{"compound": "BaMgCr2O8", "space_group": "P-3m1", "method": "r²SCAN", "band gap pressure coefficient [meV/GPa]": 4.4, "calculated hydrostatic deformation potential of the gap (dE_g/dlnV) [eV]": -0.28, "calculated hydrostatic deformation potential of the lowest direct gap (dE/d ln V) [eV]": -0.28, "bulk modulus of elasticity [GPa]": 63.1}
{"compound": "ZrFeCo", "space_group": "Imma", "method": "r²SCAN", "Zr 4d PDOS per atom integrated over occupied states": 3.2, "centroid of the occupied Zr 4d PDOS (EF = 0) [eV]": -2.48, "Fe 3d PDOS per atom integrated over occupied states": 6.7, "centroid of the occupied Fe 3d PDOS (EF = 0) [eV]": -2.82, "Co 3d PDOS per atom integrated over occupied states": 7.8, "centroid of the occupied Co 3d PDOS (EF = 0) [eV]": -2.35}
{"compound": "SnHPO4 (stannous hydrogen phosphate)", "space_group": "P21/c", "method": "r2SCAN+rVV10", "bulk modulus of elasticity [GPa]": 29.5}
{"compound": "Ca3Pb", "space_group": "Pm-3m", "method": "r²SCAN", "number of electrons per f.u. not assigned to any atom": 0.90}